Simulation summary

At the r2SCAN level, an O atom (bonded to 1 In, 2 Ga and 1 Zn; 3.24 Å from the defect) at an O vacancy holding one H (charge -1; as H on metal; the missing O was bonded to 1 In, 1 Ga and 1 Zn; nearest metals In at 1.9 Å, Ga at 2.1 Å, Zn at 2.1 Å, Ga at 2.8 Å and Ga at 3.2 Å) in glassy InGaZnO4 (remark: such values missed their lab check; a learned potential made the glass; it may ionize in a larger cell; metals trap two of the electrons, and in HSE06 such forms are almost never as stable as charge +1) shows a ¹⁷O quadrupolar coupling constant C_Q of -1.46 MHz and a ηQ of 0.51.